Simulation summary

formula; case; functional; remark; initial-state Zn 1s core-level binding energy shift relative to the Zn average in the defect-free film [eV]; initial-state contribution to the Zn 1s binding energy shift, referenced to the same atom with no defect present [eV]
a-InGaZnO (In:Ga:Zn = 2:1:1); "Zn atom (bonded to 4 O; 2.60 Å from the defect) at an O vacancy holding one H (charge +1; as H on metal; the missing O was bonded to 3 In and 1 Zn; nearest metals In at 1.9 Å, In at 2.5 Å, Zn at 2.6 Å, In at 2.7 Å and In at 3.3 Å)"; DFT (r2SCAN); "not checked against measurements; a learned potential made the glass; includes a lasting rearrangement of the glass; without the cell's charged background, about 0.2 eV higher per unit of positive charge; with the core hole its sign may differ"; 0.28; 0.48
amorphous InGaZnO4 of low density (5.24 g/cm³); "Zn atom (bonded to 3 O; to 4 O without the defect; 3.74 Å from the defect) at an O vacancy holding one H (charge +1; as H on metal; the missing O was bonded to 2 In, 1 Ga and 1 Zn; nearest metals Ga at 1.8 Å, Zn at 2.0 Å, In at 2.5 Å, In at 3.1 Å and In at 3.7 Å)"; DFT (r2SCAN); "not checked against measurements; a learned potential made the glass; without the cell's charged background, about 0.2 eV higher per unit of positive charge; with the core hole its sign may differ"; 0.46; 0.29
a-InGaZnO (In:Ga:Zn = 1:1:4); "Zn atom (bonded to 4 O; 3.43 Å from the defect) at an O vacancy holding one H (charge +1; as H on metal; the missing O was bonded to 1 Ga and 2 Zn; nearest metals Ga at 1.7 Å, Zn at 1.9 Å, Zn at 2.9 Å, Ga at 3.4 Å and Zn at 3.4 Å)"; DFT (r2SCAN); "not checked against measurements; a learned potential made the glass; without the cell's charged background, about 0.2 eV higher per unit of positive charge; with the core hole its sign may differ"; -0.05; 0.05
a-InGaZnO (In:Ga:Zn = 4:2:3); "Zn atom (bonded to 5 O; 3.94 Å from the defect) at an O vacancy holding one H (charge -1; as H on metal; the missing O was bonded to 1 In, 1 Ga and 2 Zn; nearest metals Zn at 1.6 Å, In at 2.0 Å, In at 2.2 Å, Zn at 2.3 Å and Ga at 3.0 Å)"; DFT (r2SCAN); "not checked against measurements; a learned potential made the glass; it may ionize in a larger cell; metals trap two of the electrons, and in HSE06 such forms are almost never as stable as charge +1; without the cell's charged background, about 0.2 eV higher per unit of positive charge; with the core hole its sign may differ"; 0.02; 0.00
a-InGaZnO (In:Ga:Zn = 1:3:6); "Zn atom (bonded to 5 O; 2.38 Å from the defect) at an O vacancy holding two H (charge +2; as one H on metal and a hydroxyl; the missing O was bonded to 1 In, 1 Ga and 2 Zn; nearest metals Ga at 1.9 Å, Zn at 2.0 Å, Zn at 2.2 Å, In at 3.1 Å and Ga at 3.5 Å)"; DFT (r2SCAN); "not checked against measurements; a learned potential made the glass; without the cell's charged background, about 0.2 eV higher per unit of positive charge; with the core hole its sign may differ"; -0.38; 0.20
amorphous In-Ga-Zn oxide (In:Ga:Zn = 5:1:3); "Zn atom (bonded to 4 O; 3.75 Å from the defect) at an O vacancy (charge 0; the missing O was bonded to 2 In and 1 Zn; nearest metals In at 1.4 Å, In at 2.1 Å, Zn at 2.2 Å, In at 3.2 Å and Zn at 3.3 Å)"; DFT (r2SCAN); "not checked against measurements; a learned potential made the glass; with the core hole its sign may differ"; -0.29; 0.04
amorphous In-Zn oxide (In:Zn = 1:2); "Zn atom (bonded to 4 O; 2.18 Å from the defect) at an O vacancy (charge +2; the missing O was bonded to 3 In and 2 Zn; nearest metals Zn at 2.2 Å, In at 2.4 Å, In at 2.4 Å, Zn at 2.4 Å and In at 2.6 Å)"; DFT (r2SCAN); "not checked against measurements; a learned potential made the glass; without the cell's charged background, about 0.2 eV higher per unit of positive charge; with the core hole its sign may differ"; 0.05; 0.22
a-InGaZnO (In:Ga:Zn = 1:1:2); "Zn atom (neighbours O at 1.92, 2.00 and 2.06 Å; H at 1.65 Å; nearest metal Zn at 2.81 Å; 1.65 Å from the defect) at an O vacancy holding one H (charge +1; as H on metal; the missing O was bonded to 1 In and 2 Zn; nearest metals Zn at 1.8 Å, In at 2.0 Å, Zn at 2.8 Å, Zn at 2.9 Å and Zn at 3.0 Å)"; DFT (r2SCAN); "not checked against measurements; a learned potential made the glass; without the cell's charged background, about 0.2 eV higher per unit of positive charge; with the core hole its sign may differ"; 0.87; 0.65